First-principles data

gas-phase MoOCl4···Si(OCH3)(OSiH3)3 reactant complex leading to MoO(OSi(OSiH3)3)Cl3 + CH3Cl, singlet; second reactant: a molecular model of a methoxy group; surface modeled: silica; PW6B95-D3(BJ)//ωB97X-D3(BJ) (remark: not checked against measurements); ΔH(298 K) relative to separated reactants -68.6 kJ mol⁻¹
an intermediate of the gas-phase ligand exchange Al(CH3)2Cl + AlH3 → AlH(CH3)Cl + AlH2(CH3), singlet, with both the old and the new bonds; PW6B95-D3(BJ)//ωB97X-D3(BJ) (remark: not checked against measurements); ΔH(298 K) relative to separated reactants -111.9 kJ mol⁻¹